## amorphous form of InGaZnO4, O atom (neighbours Ga at 1.86 Å (which has 4 O), Zn at 1.91 Å (4 O), Zn at 2.10 Å (5 O), Ga at 2.29 Å (5 O); 2.37 Å from the defect) at an O vacancy (charge +2; the missing O was bonded to 2 In, 1 Ga and 1 Zn; nearest metals Ga at 2.2 Å, Zn at 2.4 Å, In at 2.4 Å, In at 3.0 Å and Zn at 3.4 Å)
HSE06 on r2SCAN geometries results
remark: such values missed their lab check; a learned potential made the glass
quadrupole coupling C_Q of ¹⁷O: -3.27 MHz
field-gradient asymmetry η: 0.46